With OFR2, we obtain for Mg2ScAl3O8 (space group R-3m) a formation energy of -3.1 eV/atom.